Simulation summary

Formula & Space group & System & Theory & Remark & Average in-plane true stress at 12% biaxial strain [GPa] & Average in-plane true stress at 14% biaxial strain [GPa] & Average in-plane true stress at 16% biaxial strain [GPa] & Average in-plane true stress at 18% biaxial strain [GPa] & Average in-plane true stress at 20% biaxial strain [GPa] & Average in-plane true stress at 22% biaxial strain [GPa] \\
\hline
cubic NbN (niobium mononitride) & Fm-3m, cubic & under equibiaxial tensile strain in the (110) plane, relaxed along the normal & DFT-PBEsol & in r2SCAN the structure is unstable, or nearly so, even before it's strained & 36.5 & 41.6 & 46.6 & 50.7 & 54.1 & 56.8 \\